DFT results

| Formula | Symmetry | Case | Method | Remark | Isotropic hyperfine parameter a(⁶⁹Ga) [MHz] | Dipolar hyperfine coupling T(⁶⁹Ga) (A∥ = A_iso + 2T) [MHz] |
|---|---|---|---|---|---|---|
| wurtzite GaN | P63mc | P on N's site next to interstitial Be, charge +1, spin 1/2, about Cs symmetry, nucleus: Ga with 4 N at 1.93 to 1.97 Å, 3.88 Å from the atom with the most spin | r2SCAN on HSE06 geometries | this charge is never the stable one; the isotropic part lacks core polarization; in a test radical the isotropic part was over 25% off the all-electron value | 51.2 | 1.58 |